We ran an optimally tuned hybrid with spin-orbit coupling on RbAgSe (P4/nmm) and found that its computed Eg is 1.85 eV.

We ran HSE06 on Mo2O8ScTl (P-3m1, trigonal) and found that its computed Eg is 4.81 eV.